Calculated properties

[DFT (PBE)] Cl6FeSc, 2D form (remark: doubtful): hole eff. mass (directional harmonic avg.) = 4.464 m_e
[revTPSS] Co2PtNi (space group Cmmm) (remark: doubtful: it includes the strain energy of another functional's geometry): formation energy = 0.0 eV per atom
[DFT (PBEsol)] hexagonal K2OSe (space group P6_3mc): volume = 25 Å^3/atom
[r2SCAN+D3(BJ)] monoclinic ordered Zr0.5Ti0.5Se2 (space group P2/m), +1.5% biaxial strain in the (100) plane: E_strained − E_unstrained = 4.266 meV atom⁻¹, avg. in-plane stress (+ = tension) = 2.018 GPa
[DFT (PBEsol)] monoclinic GeIr3PtSi3 (space group Pm): volume = 15 Å^3/atom
[DFT (PBEsol)] Co2Ni2SiGe (space group P3m1): magnetic moment = 0.0 μ_B/atom
[GW (G₀W₀@PBE)] zinc-blende ZnS, +1.5% biaxial strain in the (001) plane: calculated minimum vertical band gap = 3.018 eV [lab value: unstrained ZnS (sphalerite, F-43m): band gap = 3.6 eV]
[PBE+SOC] cubic Br6Cs2CuY (space group Fm-3m) (remark: without LO-TO splitting): highest-frequency Γ mode without LO–TO splitting = 175 cm-1